DFT results

| Compound | Case | Theory | Remark | Stable charge with the Fermi level at the VBM of monoclinic ZrO2 [e] | Stable charge with the Fermi level at the CBM of monoclinic ZrO2 [e] |
|---|---|---|---|---|---|
| interstitial H near the interface of monoclinic ZrO2(001) on amorphous SiO2 | 4.7 Å into the monoclinic ZrO2 from interface 1, bonded to 1 O at charge +1, bonded to 3 Zr at charge -1 | HISS | one site in one model; shallow levels aren't counted | 1 | -1 |